First-principles data

the reaction Ru(CH2CHCHCH2)(PhEt)* + O* → Ru(CH2CHCHCH2)* + cyclo[C(CH2CH3)CH(O)CHCHCHCH]* on Ru(10-11), PhEt: ethylbenzene | harmonic transition-state theory on rev-vdW-DF2 (remark: this method missed its lab check on barriers; an adsorbate's ring lies on the surface, and has nearly left its metal; a lower path, on which other bonds change too, may exist; further bonds break past the saddle) | log10 of the forward rate constant in s⁻¹ (200 °C, per site at unit coverages) -25.0 | log10 of the forward rate constant in s⁻¹ (300 °C, per site at unit coverages) -18.1 | log10 of the forward rate constant in s⁻¹ (400 °C, per site at unit coverages) -13.2
MoO2F2* → MoOF2* + O* on Mo(110) precovered with 14.3 Zn/nm², A = 1.12 nm² | harmonic transition-state theory on rev-vdW-DF2 (remark: this method missed its lab check on clean surfaces' barriers; the barrier may be too high, as the path starts above the reactants' lowest state; may be too fast, as any rise to the separated fragments isn't counted) | log10 of the forward rate constant in s⁻¹ (200 °C) -2.5 | log10 of the forward rate constant in s⁻¹ (300 °C) 0.3 | log10 of the forward rate constant in s⁻¹ (400 °C) 2.3 | log10 of the reaction probability per collision from the gas (300 °C) -7.6
the reaction NH3* + Cl* → NH2* + HCl* on Ir(111) precovered with 7.8 Cl per nm², 1.03 nm² cell | harmonic transition-state theory on r2SCAN+rVV10//rev-vdW-DF2 (remark: the same calculation in rev-vdW-DF2 missed its lab check on clean surfaces' barriers; the layer rearranges into a higher form than its reference, and a lower one may exist; the barrier may be too high, as the path starts above the reactants' lowest state; the search may have missed a lower arrangement of the layer) | log10 of the forward rate constant in s⁻¹ (200 °C, per site at unit coverages) -4.3 | log10 of the forward rate constant in s⁻¹ (300 °C, per site at unit coverages) -0.8 | log10 of the forward rate constant in s⁻¹ (400 °C, per site at unit coverages) 1.6 | log10 of the backward rate constant in s⁻¹ (300 °C, per site at unit coverages) 10.9